compound & symmetry & system & functional & result \\
\hline
Sc0.875Y0.125VO4 & I41/amd & random alloy & HSE06 hybrid DFT & energy gap E$_{g}$ from the VBM to the CB valley at k ≈ (0, 0, 0.19) 4.35 eV \\
Hf0.75Zr0.25O2 & Pbca & random alloy & HSE06 hybrid DFT & energy gap E$_{g}$ from the VBM to the CB valley at k ≈ (0.37, 0, 0) 5.74 eV \\
W(S$_{0.111}$Se$_{0.889}$)$_{2}$ & P6$_{3}$/mmc, No. 194 & configurationally random alloy & HSE06 hybrid DFT & energy separation between the VBM and the lowest conduction band at the K point 1.73 eV \\
Mo(S$_{0.936}$O$_{0.064}$)$_{2}$ & R3m, No. 160 & configurationally random alloy & HSE06 hybrid DFT & energy gap E$_{g}$ from the VBM to the CB valley at k ≈ (0.18, 0.18, 0) 1.57 eV \\
Mg$_{0.375}$Zn$_{0.625}$SiP$_{2}$ & I$\bar{4}$2d, No. 122 & configurationally random alloy & HSE06 hybrid DFT & energy gap E$_{g}$ from the VBM to the CB valley at k ≈ (0.1, 0, 1) 2.23 eV \\
(Bi$_{0.9}$Sb$_{0.1}$)$_{2}$Te$_{3}$ & R$\bar{3}$m, No. 166 & configurationally random alloy & HSE06 hybrid DFT & energy gap E$_{g}$ from the VBM to the CB valley at k ≈ (0, 0.07, 1.04) 1.01 eV; E$_{g}$ to the CB edge at the BZ-boundary k-point (0.5, 0, 0.5) 1.10 eV; energy gap E$_{g}$ from the VBM to the CB valley at k ≈ (0.07, 0.07, 0) 1.13 eV \\
InTa0.25Nb0.75O4 & P2/c & random alloy & HSE06 hybrid DFT & energy gap E$_{g}$ from the VBM to the CB valley at k ≈ (0.23, 0, −0.4) 4.95 eV; E$_{g}$ to the CB edge at the BZ-boundary k-point (0, 0.5, 0) 4.96 eV; energy gap E$_{g}$ from the VBM to the CB valley at k ≈ (0.04, 0.5, −0.13) 4.98 eV; energy gap E$_{g}$ from the VBM to the CB valley at k ≈ (0.27, 0.5, −0.36) 5.16 eV \\
GeSSe (62.5% Se) & Pnma, No. 62 & configurationally random alloy & HSE06 hybrid DFT & energy gap E$_{g}$ from the VBM to the CB valley at k ≈ (0, 0.36, 0) 1.51 eV; energy gap E$_{g}$ from the VBM to the CB valley at k ≈ (0, 0.48, 0.09) 1.56 eV; energy gap E$_{g}$ from the VBM to the CB valley at k ≈ (0, 0.38, 0.22) 1.57 eV \\
Zn$_{0.375}$Mg$_{0.625}$TiO$_{3}$ & R$\bar{3}$, No. 148 & configurationally random alloy & HSE06 hybrid DFT & energy gap E$_{g}$ from the VBM to the CB valley at k ≈ (0.13, 0.11, 0.35) 5.21 eV; energy gap E$_{g}$ from the VBM to the CB valley at k ≈ (0, 0, 0.14) 5.33 eV \\
Cu$_{2}$ZnSiSe$_{1.5}$S$_{2.5}$ & Pmn2$_{1}$, No. 31 & configurationally random alloy & HSE06 hybrid DFT & energy gap E$_{g}$ from the VBM to the CB valley at k ≈ (0, 0, 0.4) 2.59 eV \\
GeSn (11.1% Sn) & Fd$\bar{3}$m, No. 227 & configurationally random alloy & HSE06 hybrid DFT & L-valley energy gap measured from the VBM 0.62 eV \\
Cu1.083Ag1.917PSe4 & Pmn21 & random alloy & HSE06 hybrid DFT & energy gap E$_{g}$ from the VBM to the CB valley at k ≈ (0, 0, 0.37) 1.65 eV \\